According to HSE06, a nearest-neighbor Sn(Hf)–Ta(Hf) pair in monoclinic hafnium oxide (spin state with total moment 1 μB for defect charge 0 and 0 μB for defect charge -1) (remark: one charge is never the lowest (negative U); such energies were too low in their lab check) has a vertical emission energy if radiative (electron capture at charge 0) of 0.63 eV and a vertical photoionization energy (electron release from charge -1) of 2.80 eV. At the DD-r2SCAN level, a nearest-neighbor S(Si)–S(Si) pair in diamond cubic silicon (spin state with total moment 1 μB for defect charge +1 and 0 μB for defect charge 0) (remark: depends on the cell's size; such values missed their lab check) shows a vertical emission energy if radiative (electron capture at charge +1) of 0.16 eV, a vertical photoionization energy (electron release from charge 0) of 0.18 eV, a vertical emission energy if radiative (hole capture at charge 0) of 0.96 eV and a vertical photoionization energy (hole release from charge +1) of 0.99 eV.